Simulation summary

- the reactant complex of the gas-phase protolysis Sc(MeCp)3 + N2H4 → Sc(NH2NH)(MeCp)2 + MeCpH, singlet; MeCpH: 1-methylcyclopentadiene: ωB97X-D3(BJ) Sc–C distance (bond broken in the reaction) 2.43 angstrom, Mayer bond order of the Sc–C bond broken in the reaction 0.79, H–N distance (bond broken in the reaction) 1.03 angstrom, Mayer bond order of the H–N bond broken in the reaction 0.89, d(Sc–N) for the bond formed by the reaction 2.31 angstrom, Sc-N Mayer bond order (bond formed by the reaction) 0.56